Simulation summary

An O atom (bonded to 1 In, 1 Ga and 2 Zn; 3.83 Å from the defect) at interstitial H (charge -1; as a hydroxyl; nearest metals In at 2.6 Å, Zn at 2.6 Å, Ga at 3.0 Å, Ga at 3.0 Å and Ga at 3.1 Å) in InGaZnO4 in a low-density amorphous state at 5.24 g/cm³ was studied in r²SCAN (remark: not checked against measurements; a learned potential made the glass; metals trap two of the electrons, and in HSE06 such forms are almost never as stable as charge +1; without the cell's charged background, about 0.2 eV higher per unit of positive charge; with the core hole its sign may differ), where its initial-state ΔBE(O 1s) vs. the O mean in the defect-free film equals -0.09 eV and its initial-state ΔBE(O 1s) vs. the same atom without the defect equals 0.18 eV.